a bilayer of α-In2Se3-type In2Te3 (fourfold side up) on α-In2Se3-type In2Te3 (fourfold side down) with its upper layer shifted 7/12 of the cell's long diagonal from AbBcA AbCcA stacking (sites lettered from the bottom, anions in capitals, AbBcA BcAaB is at 1/3) was studied in r2SCAN+rVV10 (remark: not checked against measurements; a layer's own planes slip at some shifts, so it may keep its form only by symmetry), where its energy relative to AbBcA BcAaB stacking equals 28.20 meV per unit cell and its van der Waals gap (distance between facing atomic planes) equals 3.381 angstrom.